Simulation summary

AM05 run on Cd2MgZnS3Te (Pm) (remark: doubtful: it includes the strain energy of another functional's geometry) finished: mixing energy relative to Cd2Zn2S3Te and Cd2Mg2S3Te in the Pm structure = -22.45 meV/atom